DFT results

Within HSE, a Si dangling bond (backed by three Si, a centre of the Pb family) with added Cl near the interface of SiO2 on Si0.75Ge0.25(110) strained to Si (1.0 Å into the Si0.75Ge0.25 from interface 1) (remark: one site in one model; shallow levels aren't counted; a lower structure may be missing) is found to have a sole stable charge state within the Si0.75Ge0.25 band gap of 0.00 e.